Computed values

ordered Zn0.5Hg0.5Se [P3m1] by DFT (PBEsol) → wavenumber of the lowest-lying optical phonon at the Brillouin zone centre (negative if imaginary) 19.10 cm^-1
Mg3Sc3Zn2Al [P-62m] by DFT (PBEsol) (remark: doubtful) → density of states within about 0.2 eV of the Fermi energy 0.743 states/eV per atom
HfTiGe2C4 [P3m1] by MS0 → cell volume per atom 13.3 Å³ per atom
BaMoSbO6 [P312] by DFT (PBEsol) → density of states within about 0.2 eV of the Fermi energy 0.280 states/eV per atom, G_Hill 33.13 GPa, Young's modulus (Voigt–Reuss–Hill average) 87.90 GPa, c11 193.6 GPa, c12 108.9 GPa, c13 43.47 GPa
LiPdGa2 [Fm-3m] by DFT (PBEsol) → electronic MFP λ_e (T = 300 K) 11.64 nm
LaPdZnSi2 [I-4m2], at the lattice parameters of LaPdZnGe2 by r2SCAN meta-GGA → wavenumber of the lowest-lying optical phonon at the Brillouin zone centre (negative if imaginary) 72.31 cm^-1
MgK2ZnF6 [Fm-3m] by HSE06 hybrid DFT → ΔH_f -3.06 eV atom⁻¹
dimolybdenum nitride (Mo2N) [R-3m] by WC → calculated band-gap energy 0.00 eV; vs experiment: Mo2N (phase not stated): band gap 0 eV (a metal, no gap)
Ti3Co6NiPt2 [C2/m] by r2SCAN meta-GGA (remark: doubtful) → density of states within about 0.4 eV of the Fermi energy 0.524 states/eV per atom, spin polarization near E_F -82.34 %, maximum zone-centre vibrational frequency of the computational cell 292.2 cm^-1, largest atomic spin magnetic moment 1.420 μ_B, ΔE_mix vs. P4/mmm TiCo2Pt and P4/mmm TiCo2Ni 10.21 meV/atom
LiScRhP [F-43m] by MS2 → m_e* 0.39 m0
ZrWN [P31m], on the lattice of TiWN by r2SCAN meta-GGA → ρ(300 K) 23.7 micro-ohm cm
CaPdZnGa [R3m] by WC → density of states within about 0.2 eV of the Fermi energy 0.503 states/eV per atom, mean Fermi speed 6.076 10⁵ m/s
Sc2CoAl8 [P4/mmm] by DFT-LDA → cell volume per atom 15.8 Å³ per atom
Y2Hf2GeSi [P4mm] by DFT-LDA → ΔH_f -0.71 eV atom⁻¹
TiWMo2Si8 [P4/mmm] by PET-OMat-S (machine-learned potential) → G_Hill 140.2 GPa, Young's modulus (Voigt–Reuss–Hill average) 335.4 GPa, c11 305.6 GPa, c12 143.5 GPa, c13 90.88 GPa, c33 393.1 GPa
Al4AsSb3 [P3m1] by HSE06@PBE → calculated band-gap energy 0.88 eV
LiZrPtGa [F-43m] by r2SCAN meta-GGA → a-axis length 6.308 Å, ρ 9.607 g/cc, avg. NN distance r_NN 2.731 Å, shortest Zr nearest-neighbour distance 2.731 Å, maximum first-shell bond length around zirconium 2.731 Å
Ti2InC [P6_3/mmc], (10-10)-plane biaxial strain: +2.4% by rMS-RPBEl → density of states within about 0.2 eV of the Fermi energy 0.309 states/eV per atom
PbSn4S5 [R-3m] by PET-OMat-S (machine-learned potential) → c44 42.74 GPa, Poisson's ratio from the Hill-averaged bulk and shear moduli 0.295, polycrystalline P-wave velocity 3.986 km/s, speed of sound (shear waves, polycrystal) 2.150 km/s, θ_D from the mean sound velocity 243.1 K
TiVSeTe3 [P3m1] by DFT (PBEsol) (remark: doubtful: it includes the strain energy of another functional's geometry) → ΔH_f -0.52 eV atom⁻¹
ZrAg5Ga [P4/mmm] by r2SCAN meta-GGA (remark: doubtful) → ab-plane electron-phonon resistivity at room temperature 56.79 micro-ohm cm, c-axis resistivity due to electron-phonon scattering at room temperature 68.78 micro-ohm cm, electron-phonon coupling strength λ 1.097, electronic MFP λ_e (T = 300 K) 2.154 nm
VMo2AlC2 [P6_3/mmc] by SevenNet-0 (machine-learned potential) → wavenumber of the lowest-lying optical phonon at the Brillouin zone centre (negative if imaginary) 38.02 cm^-1
Hf2ZrTiS4Se4 [P1] by PET-OMAD-S+D3(BJ) (machine-learned potential) → B_0 47 GPa
trinickel silicide (Ni3Si) [Pm-3m], -1% strain applied along the [110] axis by HSE06 hybrid DFT → calculated band-gap energy 0.00 eV; vs experiment: unstrained Ni3Si (Pm-3m): band gap 0 eV (metallic, no gap)